First-principles data

With TM, we obtain for the (100) surface of thallium indium selenide (TlInSe) (space group C2/m) (21.6 Å thick layer) a density of states within about 0.2 eV of the Fermi level of 0.145 states/eV per atom.
Calculations on titanium rhodium phosphide (TiRhP) (space group P-62m) with MS-PBEl yield a density of states within about 0.2 eV of the Fermi level of 0.488 states/eV per atom.
Calculations on the (110) surface of Ru-Co-Cu-Al compound Ru2CoCuAl4 (space group P4mm) (8.4 Å thick layer) with hybrid DFT (HSE06) yield a density of states within about 0.2 eV of the Fermi level of 0.283 states/eV per atom, a spin polarisation near the Fermi level of 9.41 % and a largest spin moment on one atom of 1.610 μB.
With BEEF-vdW, we obtain for a slab cut parallel to the (100) plane of Ti-Co-Pt-Ga compound TiCoPtGa (~10 Å thick, outermost Ga replaced by Al) a density of states within about 0.2 eV of the Fermi level of 0.724 states/eV per atom.